With PBEsol, we obtain for hexagonal Mo1 Re3 (P6̄m2) an atomic volume of 14.8 A^3/atom.

With PBEsol, we obtain for monoclinic La1 Nb1 O8 Sc1 Ta1 (Cm) (superlattice with 1/1 periodicity) a volumetric mass density of 6.116 g/cc, an average nearest-neighbour interatomic distance of 1.968 Å, a lattice parameter along the a axis of 14.94 Å, a lattice parameter b of 3.882 Å, a c of 5.497 Å and a lattice angle β of the conventional cell of 94.20 degrees.